Compound & Case & Theory & Remark & Segregation energy at the preferred site with respect to the substitutional position in bulk Ir (negative = exothermic) [eV] \\
\hline
Ta at the fcc Ir Σ5 (310)[001] symmetric tilt GB & solute coverage of one atom per 0.94 nm² & DFT (r2SCAN) & this method missed its lab check & -0.35 \\